{"compound": "cubic intermetallic NbCo2Ga", "space_group": "Fm-3m, #225", "method": "BLYP", "net magnetic moment [μB per atom]": 0.5, "experimental value": "saturation moment per atom 0.347 μB (at 4.2 or 5 K)"}
{"compound": "L12 uranium trialuminide", "system": "(1 1 1)-oriented surface, 4.9 Å film", "method": "HSE06", "remark": "not the ground state", "net magnetic moment [μB per atom]": 0.7}
{"compound": "orthorhombic chromium palladium arsenide (CrPdAs)", "space_group": "Pnma, #62", "method": "vdW-DF", "net magnetic moment [μB per atom]": 1.0}
{"compound": "tetragonal manganese bismuth oxide (MnBiO4)", "space_group": "I41/amd, #141", "method": "LDA", "net magnetic moment [μB per atom]": 0.3}
{"compound": "monoclinic vanadium iron cobalt boride (VFeCo4B8)", "space_group": "C2/m, #12", "method": "r2SCAN+rVV10", "net magnetic moment [μB per atom]": 0.2}
{"compound": "rhombohedral intermetallic Ba2RhNi", "space_group": "R3m, #160", "system": "(11-20)-oriented surface, 4.2 Å film", "method": "GGA-PBEsol", "net magnetic moment [μB per atom]": 0.1}
{"compound": "triclinic Cu4CoSnSiS7", "space_group": "P1, #1", "method": "GGA-PBEsol", "remark": "not the ground state", "net magnetic moment [μB per atom]": 0.2}
{"compound": "VRhAs", "space_group": "Pnma", "method": "HSE06", "net magnetic moment [μB per atom]": 0.6}
{"compound": "tetragonal intermetallic FeRhCu2", "space_group": "I-4m2, #119", "system": "(1 0 0)-oriented surface, 3.7 Å film", "method": "GGA-PBEsol", "net magnetic moment [μB per atom]": 0.7}
{"compound": "orthorhombic cesium rubidium manganese oxide (Cs2RbMnO4)", "space_group": "Imm2, #44", "system": "(1 0 0)-oriented surface, 12.5 Å film", "method": "r²SCAN", "net magnetic moment [μB per atom]": 0.2}
{"compound": "monoclinic intermetallic Fe4ZnGa", "space_group": "C2/m, #12", "system": "(1 1 0)-oriented surface, 3.5 Å film", "method": "LDA", "net magnetic moment [μB per atom]": 1.8}
{"compound": "monoclinic intermetallic Ni4Co2AuIn3", "space_group": "Pm, #6", "method": "r²SCAN", "net magnetic moment [μB per atom]": 0.5}
{"compound": "intermetallic MnCuGa", "system": "thin (11-20)-oriented layer, about 8 Å thick, with Ag for the outermost Cu", "method": "GGA-PBEsol", "net magnetic moment [μB per atom]": 1.0}
{"compound": "MnFeAl2", "system": "(110) film, about 8 Å thick", "method": "r²SCAN", "remark": "doubtful", "net magnetic moment [μB per atom]": 1.4}
{"compound": "rhombohedral intermetallic Co3Zn", "space_group": "R-3m, #166", "method": "GGA-PBEsol", "net magnetic moment [μB per atom]": 1.1}
{"compound": "Co2AgAl4", "space_group": "R3m", "system": "(11-20) surface, 4.2 Å film", "method": "GGA-PBEsol", "net magnetic moment [μB per atom]": 0.4}